Calculated properties

We ran DFT-r2SCAN on Er3Ir3Ga8 (Immm) and found that its average QTAIM atomic volume of Er is 15.7 Å^3, its average QTAIM atomic volume of Ir is 21.3 Å^3 and its average QTAIM atomic volume of Ga is 17.0 Å^3.
We ran DFT-r2SCAN on monoclinic La2ScCrS6 (P2_1/c) and found that its average QTAIM atomic volume of La is 20.5 Å^3, its average QTAIM atomic volume of Sc is 9.9 Å^3, its average QTAIM atomic volume of Cr is 9.7 Å^3 and its average QTAIM atomic volume of S is 26.0 Å^3.
We ran r2SCAN+rVV10 on monoclinic Sr2CdSnCl8 (P2/m) and found that its average QTAIM atomic volume of Sr is 18.8 Å^3, its average QTAIM atomic volume of Cd is 16.2 Å^3, its average QTAIM atomic volume of Sn is 23.0 Å^3 and its average QTAIM atomic volume of Cl is 33.9 Å^3.
We ran r2SCAN+rVV10 on monoclinic TiV2S6 (C2/m) and found that its average QTAIM atomic volume of Ti is 8.5 Å^3, its average QTAIM atomic volume of V is 8.7 Å^3 and its average QTAIM atomic volume of S is 23.7 Å^3.
When trigonal CaAgZn2Ga2 (P-3m1) is calculated with DFT-r2SCAN, the average QTAIM atomic volume of Ca is 14.7 Å^3, the average QTAIM atomic volume of Ag is 19.1 Å^3, the average QTAIM atomic volume of Zn is 18.0 Å^3 and the average QTAIM atomic volume of Ga is 21.7 Å^3.
We ran r2SCAN+rVV10 on orthorhombic ordered K2.5Na0.5OBr (Amm2) and found that its average QTAIM atomic volume of K is 21.6 Å^3, its average QTAIM atomic volume of Na is 11.6 Å^3, its average QTAIM atomic volume of O is 22.0 Å^3 and its average QTAIM atomic volume of Br is 46.9 Å^3.
We ran DFT-r2SCAN on monoclinic Ag2Mn2InS6 (C2/m) and found that its average QTAIM atomic volume of Ag is 18.1 Å^3, its average QTAIM atomic volume of Mn is 9.9 Å^3, its average QTAIM atomic volume of In is 14.5 Å^3 and its average QTAIM atomic volume of S is 23.6 Å^3.
We ran DFT-r2SCAN on tetragonal IrPt2 (I4/mmm) and found that its average QTAIM atomic volume of Ir is 14.5 Å^3 and its average QTAIM atomic volume of Pt is 15.2 Å^3.
We ran r2SCAN+rVV10 on rhombohedral BaCaBiBr (R-3m) and found that its average QTAIM atomic volume of Ba is 29.6 Å^3, its average QTAIM atomic volume of Ca is 17.6 Å^3, its average QTAIM atomic volume of Bi is 66.2 Å^3 and its average QTAIM atomic volume of Br is 40.3 Å^3.
When tetragonal Y2Cu4Zn3Al (P-4m2) is calculated with DFT-r2SCAN, the average QTAIM atomic volume of Y is 15.9 Å^3, the average QTAIM atomic volume of Cu is 18.4 Å^3, the average QTAIM atomic volume of Zn is 16.9 Å^3 and the average QTAIM atomic volume of Al is 11.3 Å^3.
We ran DFT-r2SCAN on tetragonal SrScPd (P4/nmm) and found that its average QTAIM atomic volume of Sr is 24.7 Å^3, its average QTAIM atomic volume of Sc is 13.7 Å^3 and its average QTAIM atomic volume of Pd is 45.7 Å^3.
When tetragonal Sr2Ni4GaGe3 (P-4m2) is calculated with DFT-r2SCAN, the average QTAIM atomic volume of Sr is 17.1 Å^3, the average QTAIM atomic volume of Ni is 15.8 Å^3, the average QTAIM atomic volume of Ga is 16.7 Å^3 and the average QTAIM atomic volume of Ge is 19.6 Å^3.
We ran r2SCAN+rVV10 on monoclinic Rb2NpPuS4 (P2/m) and found that its average QTAIM atomic volume of Rb is 27.8 Å^3, its average QTAIM atomic volume of Np is 21.3 Å^3, its average QTAIM atomic volume of Pu is 21.0 Å^3 and its average QTAIM atomic volume of S is 32.5 Å^3.
When rhombohedral Cs3Bi3SnS8 (R-3m) is calculated with r2SCAN+rVV10, the average QTAIM atomic volume of Cs is 36.4 Å^3, the average QTAIM atomic volume of Bi is 22.4 Å^3, the average QTAIM atomic volume of Sn is 15.1 Å^3 and the average QTAIM atomic volume of S is 31.3 Å^3.
We ran DFT-r2SCAN on Ba4AlNbO8 (P21/c) and found that its average QTAIM atomic volume of Ba is 23.6 Å^3, its average QTAIM atomic volume of Al is 3.6 Å^3, its average QTAIM atomic volume of Nb is 9.0 Å^3 and its average QTAIM atomic volume of O is 15.5 Å^3.
We ran DFT-r2SCAN on monoclinic TiNi4Ge (C2/m) and found that its average QTAIM atomic volume of Ti is 8.9 Å^3, its average QTAIM atomic volume of Ni is 11.8 Å^3 and its average QTAIM atomic volume of Ge is 13.7 Å^3.